{"compound": "O vacancy with 2 added F atoms near the amorphous Al2O3/bixbyite In2O3(001) interface", "system": "0.1 Å into the a-Al2O3 from interface 1", "method": "HISS", "remark": "one site in one model; shallow levels aren't counted", "stable net charge for EF anywhere between Ev and Ec of bixbyite In2O3 [e]": 0.00}